{"formula": "Sc3Si5", "sg": "P31m", "case": "neutral Si-on-Sc antisite defect, calculated in a cell of 24 atoms", "xc": "GGA-PBEsol", "remark": "doubtful: the average over energy may be far from the value at the Fermi level itself, and can even change the other way", "electronic DOS in a window of about ±0.4 eV centered on the Fermi energy [states/eV per atom]": 0.358}